First-principles data

formula	space group	system	theory	calculated gap between filled and empty levels [eV]
chalcopyrite cadmium tin arsenide	I4̄2d	substitutional Pb impurity at the Sn site (PbSn), 1 out of 8	AM05	0.000
CrGaB₂O₆	R3̄	neutral Ga monovacancy (VGa), 40-atom supercell	GW (G0W0@r2SCAN)	1.810
In₂Al₂N₃P	Pm	-	r²SCAN	0.000
Sb₆Se₄Te₅	P1̄	-	HSE06+D3(BJ)	0.151